{"formula": "Sc2In2S", "sg": "R-3m", "xc": "PET-MAD-S 1.6 (machine-learned potential)", "enthalpy of formation [eV atom⁻¹]": -1.04}
{"formula": "Pb4SSe2Te", "sg": "P2/m", "xc": "PBEsol", "enthalpy of formation [eV atom⁻¹]": -0.48}
{"formula": "TlVF6", "sg": "R-3m", "xc": "PBEsol", "enthalpy of formation [eV atom⁻¹]": -2.57}
{"formula": "V2CrCo6Al3", "sg": "Immm", "xc": "PET-OMat-S (machine-learned potential)", "enthalpy of formation [eV atom⁻¹]": -0.38}
{"formula": "Ti5W", "sg": "P-1", "xc": "optB88-vdW", "remark": "doubtful: it includes the strain energy of another functional's geometry", "enthalpy of formation [eV atom⁻¹]": 0.01}
{"formula": "Cd2Zn2S3Se", "sg": "Amm2", "xc": "LDA", "remark": "doubtful: it includes the strain energy of another functional's geometry", "enthalpy of formation [eV atom⁻¹]": -0.71}
{"formula": "TiGeO4", "sg": "I-4m2", "xc": "AM05", "enthalpy of formation [eV atom⁻¹]": -2.27}
{"formula": "Ag2NaTa3O9", "sg": "P-3m1", "xc": "PBEsol", "enthalpy of formation [eV atom⁻¹]": -2.22}